GaFe6Mn in P-6m2, #187 was studied in hybrid DFT (HSE06), where its electronic DOS in a window of about ±0.4 eV centered on the Fermi energy equals 0.390 states/eV per atom, its DOS spin polarization near EF equals -47.78 % and its largest local spin magnetic moment μ_spin equals 3.998 Bohr magnetons.
Within hybrid DFT (HSE06), Sn3TiS7Se in R3m, #160 is found to have a theoretical largest spacing between adjacent energy levels near the Fermi level of 1.216 eV and a theoretical energy gap between occupied and unoccupied states of 1.216 eV.
Within DFT-LDA, the (001) surface of V2TaSi6 in C222, #21 (slab thickness = 12.8 Å) is found to have an electronic DOS in a window of about ±0.2 eV centered on the Fermi energy of 0.603 states/eV per atom.
A neutral Ta vacancy in Ti2TaSn in P42/mmc (32-atom cell, from the pure elements) was studied in DFT-LDA (remark: doubtful: it includes the strain energy of another functional's geometry), where its formation enthalpy equals 1.71 eV.